Task: estimate the PBEsol ΔSCF on r²SCAN+rVV10 geometries result for a C atom (in CH3AlCl; bonded to 3 H and Al) of the adsorbed product of the step O-H* + AlMe2Cl → O-AlMeCl* + CH4 on hydroxylated m-ZrO2(001) slab with 7.5 bridge-bonded OH per nm² of surface (adsorbed at a surface density of 0.93 × 10¹⁴ per cm²) (remark: its lab check passed, but had no case like this; the product may have lower forms).
Answer: E_B(C 1s) (adsorbate-free surface E_vac = 0, calibrated to one experimental line) 288.05 eV

Task: estimate the r²SCAN ΔSCF on r²SCAN+rVV10 geometries result for a C atom (in a molecule with no bond to the surface; bonded to 3 H and O) of intact adsorbed Hf(MeCp)2Me(OMe) on Si3N4(0001) (β phase, NH2: 6.0 nm⁻², NH: 6.0 nm⁻²) (adsorbed at a surface density of 0.67 × 10¹⁴ per cm²) (remark: its lab check passed, but had no case like this).
Answer: E_B(C 1s) (adsorbate-free surface E_vac = 0, calibrated to one experimental line) 290.40 eV

Q: What does RPBE ΔSCF on r²SCAN+rVV10 geometries give for a C atom (in CO; bonded to O, and to 3 Co of the surface) of the adsorbed product of the step Mo(CO)6 → Mo(CO)5* + CO* on bare Co(0001) (coverage 1.19 per nm²) (remark: its lab check passed, but had no case like this; the product may have lower forms)?
A: The E_B(C 1s) (E_F = 0, calibrated to one experimental line) is 285.13 eV.

Q: What does RPBE ΔSCF on r²SCAN+rVV10 geometries give for a C atom (bonded to 2 H, N and C; one of 6 alike) of intact adsorbed Ta(NtBu)(NEt2)3 on NiSi(010) (clean surface, Pnma indexing, b = shortest axis) (adsorbed at a surface density of 0.44 × 10¹⁴ per cm²) (remark: its lab check passed, but had no case like this; the thin slab distorts; the surface is metastable, as it has a lower form)?
A: The E_B(C 1s) (E_F = 0, calibrated to one experimental line) is 286.29 eV.

Task: estimate the r²SCAN ΔSCF on r²SCAN+rVV10 geometries result for a C atom (in C5CrO5; bonded to O and Cr; C-O 1.15 Å, C-Cr 1.89 Å; one of 4 alike) of the adsorbed product of the step Cr(CO)6 → Cr(CO)5* + CO on (101)-oriented α-cristobalite SiO2 with a single-silanol surface concentration of 4.9 × 10¹⁴ cm⁻² (adsorbed at a surface density of 0.61 × 10¹⁴ per cm²) (remark: its lab check passed, but had no case like this; the product may have lower forms; less sure, as electrons probably drifted into a level that the hole pulls down).
Answer: E_B(C 1s) (adsorbate-free surface E_vac = 0, calibrated to one experimental line) 292.36 eV

Task: estimate the r²SCAN ΔSCF on r²SCAN+rVV10 geometries result for a C atom (in C8H19HfO3; bonded to 3 H and C; one of 6 alike) of the adsorbed product of the step O-Hf(OtBu)3* + H2O → O-Hf(OH)(OtBu)2* + tBuOH (earlier: Hf(OtBu)4 binds at O-H and loses OtBu as tBuOH) on surface-hydroxylated m-HfO2(-111) (2.3 OH_t and 2.3 OH_br per nm²) (adsorbed at a surface density of 0.76 × 10¹⁴ per cm²) (remark: its lab check passed, but had no case like this; the product may have lower forms).
Answer: E_B(C 1s) (adsorbate-free surface E_vac = 0, calibrated to one experimental line) 290.32 eV

Task: estimate the r²SCAN ΔSCF on r²SCAN+rVV10 geometries result for a C atom (bonded to H, 2 C and Ru; C-C 1.44 to 1.49 Å, C-Ru 2.22 Å; one of 2 alike) of intact adsorbed Ru(EtCp)2 on clean Ge(100)-p(2×2) surface with asymmetric dimers (adsorbed at a surface density of 0.78 × 10¹⁴ per cm²) (remark: its lab check passed, but had no case like this; partly dissociated, with a bond stretched by over 18%).
Answer: E_B(C 1s) (adsorbate-free surface E_vac = 0, calibrated to one experimental line) 288.98 eV

Task: estimate the PBEsol ΔSCF on r²SCAN+rVV10 geometries result for a C atom (bonded to H, 2 C and Ir; one of 5 alike) of intact adsorbed (1,5-cyclooctadiene)(ethylcyclopentadienyl)iridium on bare Ir(111) (coverage 0.63 per nm²) (remark: its lab check passed, but had no case like this; partly dissociated, with a bond stretched by over 18%).
Answer: E_B(C 1s) (E_F = 0, calibrated to one experimental line) 283.64 eV